First-principles data

BEEF-vdW gives a neutral tin interstitial (Snᵢ) in AuSn₅Sb₄ in I4/mmm (30-atom cell, from the pure elements) (remark: doubtful: it includes the strain energy of another functional's geometry) a defect formation enthalpy ΔHf of 1.1 eV.